First-principles data

Task: estimate the ωB97X-D3(BJ) result for gaseous FeBr(CO)3⁺ (quintet, cation of: bromotricarbonyliron).
Answer: lowest Hirshfeld ligand spin population ρs(CO) 0.05 and highest CO ligand spin population (Hirshfeld) 0.06

Q: What does ωB97X-D3(BJ) give for gaseous MnMe(CO)3⁻ (doublet, anion of: tricarbonyl(methyl)manganese)?
A: The lowest Hirshfeld ligand spin population ρs(CO) is -0.05 and the highest CO ligand spin population (Hirshfeld) is 0.06.

Q: What does ωB97X-D3(BJ) give for gaseous Fe(C2Me2)(CO)3⁻ (doublet, anion of: (2-butyne)tricarbonyliron)?
A: The lowest Hirshfeld ligand spin population ρs(CO) is -0.02 and the highest CO ligand spin population (Hirshfeld) is -0.01.

Task: estimate the ωB97X-D3(BJ) result for gaseous MnCl(CO)5⁻ (doublet, anion of: pentacarbonylchloromanganese).
Answer: lowest Hirshfeld ligand spin population ρs(CO) 0.00 and highest CO ligand spin population (Hirshfeld) 0.07

Q: What does ωB97X-D3(BJ) give for gaseous RuCl2(CO)3⁻ (doublet, anion of: tricarbonyldichlororuthenium)?
A: The lowest Hirshfeld ligand spin population ρs(CO) is 0.07 and the highest CO ligand spin population (Hirshfeld) is 0.14.

Q: What does ωB97X-D3(BJ) give for gaseous RhI(CO)3⁺ (doublet, cation of: tricarbonyliodorhodium)?
A: The lowest Hirshfeld ligand spin population ρs(CO) is 0.00 and the highest CO ligand spin population (Hirshfeld) is 0.03.

Q: What does ωB97X-D3(BJ) give for gaseous Mo(C2H4)(CO)3⁻ (doublet, anion of: tricarbonyl(ethylene)molybdenum)?
A: The lowest Hirshfeld ligand spin population ρs(CO) is -0.02 and the highest CO ligand spin population (Hirshfeld) is 0.30.

Task: estimate the ωB97X-D3(BJ) result for gaseous Co(SiCl3)(CO)4⁺ (doublet, cation of: tetracarbonyl(trichlorosilyl)cobalt).
Answer: lowest Hirshfeld ligand spin population ρs(CO) 0.01 and highest CO ligand spin population (Hirshfeld) 0.02

Task: estimate the ωB97X-D3(BJ) result for gaseous CoBr(CO)3⁻ (doublet, anion of: bromotricarbonylcobalt).
Answer: lowest Hirshfeld ligand spin population ρs(CO) -0.05 and highest CO ligand spin population (Hirshfeld) -0.02

Task: estimate the ωB97X-D3(BJ) result for gaseous IrI(CO)2⁻ (doublet, anion of: dicarbonyliodoiridium).
Answer: lowest Hirshfeld ligand spin population ρs(CO) 0.15 and highest CO ligand spin population (Hirshfeld) 0.18

Q: What does ωB97X-D3(BJ) give for gaseous Co(CO)2(NO)(CNMe)⁻ (doublet, anion of: dicarbonyl(methyl isocyanide)(nitrosyl)cobalt)?
A: The lowest Hirshfeld ligand spin population ρs(CO) is 0.07, the highest CO ligand spin population (Hirshfeld) is 0.15, the Hirshfeld spin population on the nitrosyl ligand is 1.40 and the Hirshfeld spin population on the methyl isocyanide ligand is 0.04.

Task: estimate the ωB97X-D3(BJ) result for gaseous Ir(EtCp)(CO)2⁻ (doublet, anion of: dicarbonyl(ethylcyclopentadienyl)iridium).
Answer: lowest Hirshfeld ligand spin population ρs(CO) 0.16 and highest CO ligand spin population (Hirshfeld) 0.30